Simulation summary

Within DFT (PBEsol), As₄B₂Ga₅Sb₃ (#160) is found to have a calculated E_gap of 0.0 eV. B5N2P2As (I-4m2) (at 7.5 GPa) was studied in BEEF-vdW, where its lowest optical-branch frequency at the BZ center (negative for an imaginary mode) equals 171.0 cm^-1. Within PET-OMat-S (machine-learned potential), lanthanum disilicide (#191) is found to have a V/N of 22 Å^3/atom. AsBiLu₂O₈ (#5) (on the lattice of Lu2BiSbO8) was studied in DFT (PBEsol) (remark: without LO-TO splitting), where its highest optical phonon frequency at Γ equals 773 cm^-1.